crystal	symmetry	case	functional	result
Mo4C3Si	Pmm2	-	HSE06 hybrid DFT	D(E) averaged from about 0.4 eV below to about 0.4 eV above EF 0.271 states/eV per atom
BaYIn2	P4/mmm	neutral Y-on-In antisite defect, periodic cell with 32 atoms	r2SCAN meta-GGA	D(E) averaged from about 0.4 eV below to about 0.4 eV above EF 0.717 states/eV per atom
Ca3Mg2Ag	P4/mmm	-	DFT (PBEsol)	D(E) averaged from about 0.4 eV below to about 0.4 eV above EF 0.751 states/eV per atom
oP10-iron tetraboride	-	-	r2SCAN meta-GGA	D(E) averaged from about 0.4 eV below to about 0.4 eV above EF 0.325 states/eV per atom
Ti2WIn	P4/mmm	neutral Ti vacancy, 32-atom cell	DFT (PBEsol)	D(E) averaged from about 0.4 eV below to about 0.4 eV above EF 0.727 states/eV per atom
HfTa3V4C8	Pm	neutral Hf-on-Ta antisite defect (site 1 of 3), periodic cell with 32 atoms	HSEsol	D(E) averaged from about 0.4 eV below to about 0.4 eV above EF 0.309 states/eV per atom
Mo3Al8	C2/m	Si at the Al position (site 2 of 4), 1 out of 24	DFT (PBEsol)	D(E) averaged from about 0.4 eV below to about 0.4 eV above EF 0.226 states/eV per atom
ZrIn2Al	I4/mmm	-	DFT (PBEsol)	D(E) averaged from about 0.4 eV below to about 0.4 eV above EF 0.351 states/eV per atom
A15 Nb3Si	Pm-3n	Ta at the Nb position, 1 out of 24	r2SCAN+D3(BJ)	D(E) averaged from about 0.4 eV below to about 0.4 eV above EF 1.003 states/eV per atom
HfZr4MoN6	P3m1	C substituting for N (site 4 of 6), 1 in 24	DFT (PBEsol)	D(E) averaged from about 0.4 eV below to about 0.4 eV above EF 0.402 states/eV per atom
Ca4Ir4Ga2SiGe	I4mm	-	HSE06 hybrid DFT	D(E) averaged from about 0.4 eV below to about 0.4 eV above EF 0.344 states/eV per atom; E_mix (ref. Ca2Ir2GaSi and Ca2Ir2GaGe, both P4mm) -0.634 meV/atom
Sc8C2N3	C2/m	P at the C position, 1 out of 4	r2SCAN meta-GGA	D(E) averaged from about 0.4 eV below to about 0.4 eV above EF 0.447 states/eV per atom